DFT results

We ran B3LYP-D4/C-PCM with no outer waters on aqueous [VCl(H2O)5]⁺ (octahedral, quartet) and found that its highest harmonic vibrational frequency is 3828 cm-1.